First-principles data

When an O atom (of a hydroxyl; neighbours Zn at 1.99 Å (which has 4 O), In at 2.32 Å (6 O); H at 0.962 Å; 0.96 Å from the defect) at interstitial H (charge -1; as a hydroxyl; nearest metals Zn at 2.5 Å, Ga at 2.7 Å, Ga at 2.8 Å, Zn at 2.8 Å and In at 2.9 Å) in melt-quenched amorphous InGaZnO4 (quench rate 3 K/ps) is calculated with HSE06 on r2SCAN geometries (remark: such values missed their lab check; a learned potential made the glass; metals trap two of the electrons, and in HSE06 such forms are almost never as stable as charge +1), the ¹⁷O quadrupolar coupling constant C_Q is -7.01 MHz and the ηQ is 0.28.